Simulation summary

bare (0001) face of ruthenium, reaction HfCl4 → HfCl3* + Cl* at a full inhibitor layer of N,N-dimethylaniline (bound by PhNMe2 → C8H10N* + ½ H2; 1.9 per nm²), cell footprint 1.57 nm² / r2SCAN+rVV10 (remark: the inhibitors move aside, over an unknown barrier) / reacting Hf–Cl bond distance at the saddle point 3.12 Å / reacting Hf–Ru bond distance at the saddle point 2.71 Å / reacting Cl–Ru bond distance at the saddle point 2.71 Å